LAK on r²SCAN geometries predicts that InAlP2 in the P-4m2 structure with 3.12% substitution of In by Ge (3.4×10²⁰ cm⁻³) (ordered alloy, periodic dopants in charge state q = 0, undoped lattice parameters from r2SCAN, w/o SOC) (remark: not checked against measurements) has a germanium character of the conduction band edge of 3.8 % and a spin splitting at the bottom of the conduction band (E_minority − E_majority) of 0.021 eV.